{"compound": "EuRhSi3", "space_group": "I4mm", "system": "(100) surface plane, 4.2 Å film", "method": "DFT-PBEsol", "work function [eV]": 4.3}